Q: What does optB88-vdW give for the point defect Mg(Nb) in C15 NbCr2 [Fd-3m] (1-in-8 replacement)?
A: The density of states within about 0.4 eV of the Fermi energy is 0.939 states/eV per atom.

Task: estimate the HSE06 result for MnFePt2Ni8 [C2/m].
Answer: magnetic moment per atom 1.28 μB per atom

Q: What does PET-OMat-S (machine-learned potential) give for monoclinic MgCdZnTe3 [Cm]?
A: The min. optical phonon freq. at Γ (imag. as negative) is 40.60 cm^-1.

Q: What does r2SCAN give for the tetragonal Fe7Si (100) surface [I4/mmm] (7.9 Å thin film)?
A: The calculated band-gap energy is 0.00 eV.